DFT results

* orthorhombic Mn2FeGe3 in No. 65: SOGGA net magnetic moment 0.90 μB/atom
* Mg2Sc2MnS6 in C2/m, (110) surface, 5.2 Å film: HSE06 net magnetic moment 0.45 μB/atom
* monoclinic BaCoTe2O8 in No. 12, (100) facet, 8.5 Å film: PBEsol net magnetic moment 0.25 μB/atom
* MgZr3Co2 in P4/mmm: r2SCAN net magnetic moment 0.40 μB/atom
* monoclinic MnNiS4 in No. 12, 2D slab, 2 layers: rVV10 net magnetic moment 0.45 μB/atom
* tetragonal MnCo2Ge in No. 139: rev-vdW-DF2 net magnetic moment 1.25 μB/atom; vs lab value: MnCo2Ge (Fm-3m): saturation moment per atom 1.28 μB
* PtNi2 in I41/amd, (001) surface, 22.0 Å film: r2SCAN net magnetic moment 0.69 μB/atom
* monoclinic Pd2Co8Ni in No. 12: HSE06 (remark: doubtful: the cell isn't fully relaxed) net magnetic moment 1.66 μB/atom
* MnPd2Ga in I4/mmm, (100) surface, 7.9 Å film: HSE06 net magnetic moment 1.23 μB/atom
* FePt3Ni4 in Immm: HSE06 net magnetic moment 1.02 μB/atom
* cubic Co2FeSi in No. 221: HSE06 net magnetic moment 1.50 μB/atom; vs lab value: Co2FeSi (phase not stated): saturation moment per atom 1.5 μB (bulk sample)
* tetragonal Ti3Fe4Ga in No. 123, (110) facet, 4.1 Å film: PBEsol (remark: doubtful) net magnetic moment 0.51 μB/atom
* orthorhombic Fe3PtPd2 in No. 47, (110) facet, 4.3 Å film: r2SCAN net magnetic moment 1.81 μB/atom
* tetragonal CrTiCN in No. 99, (110) facet, 10.4 Å film: r2SCAN net magnetic moment 0.59 μB/atom
* orthorhombic V2Ni3 in No. 63, (001) facet, 4.1 Å film: r2SCAN net magnetic moment 0.48 μB/atom
* orthorhombic IrCoNiAl3 in No. 38: v2-sregTM net magnetic moment 0.18 μB/atom
* L12 VPt3, (311) facet, 4.7 Å film: r2SCAN net magnetic moment 0.34 μB/atom
* Ta4Rh, (110) film, about 10 Å thick ({310} on the underlying cubic axes), with V for the outermost Ta: r2SCAN net magnetic moment 0.58 μB/atom
* tetragonal SrFeCoSi2 in No. 119, (100) facet, 5.9 Å film: r2SCAN net magnetic moment 0.59 μB/atom
* tetragonal Co2NiAg in No. 99, (110) facet, 7.3 Å film: GAM net magnetic moment 1.04 μB/atom
* UGeO4 in I41/a, (001) surface, 5.5 Å film: PBEsol+SOC net magnetic moment 0.27 μB/atom
* RuI3 in P-31m, sheet, 2 layers: rVV10 net magnetic moment 0.00 μB/atom
* CrRu5Al4 in P4/mmm, (110) surface, 4.2 Å film: r2SCAN (remark: doubtful) net magnetic moment 0.43 μB/atom
* Mn2IrRh2PtAl2 in P-4m2: HSE06 net magnetic moment 1.18 μB/atom
* MnCu3Al6 in P3m1, (11-20) surface, 8.2 Å film: HSE12s net magnetic moment 0.37 μB/atom
* hexagonal UPtAl in No. 189, (10-10) facet, 17.8 Å film: PBEsol net magnetic moment 0.71 μB/atom
* ordered Mg0.25Zn0.75O, (100)-oriented film, about 11 Å thick, with Cu for the outermost Zn: HSE12 net magnetic moment 0.15 μB/atom
* Ni2AuCu in P4mm, (110) surface, 5.7 Å film: WC net magnetic moment 0.29 μB/atom
* tetragonal CaMnRuSi2 in No. 119: r2SCAN net magnetic moment 0.55 μB/atom
* cubic CoPt7 in No. 225: r2SCAN net magnetic moment 0.58 μB/atom
* tetragonal Ti2RuNi2Al5 in No. 123, (110) facet, 4.1 Å film: PBEsol net magnetic moment 0.16 μB/atom
* K2RuCl4Br2 in I4/mmm: HSE06 net magnetic moment 0.22 μB/atom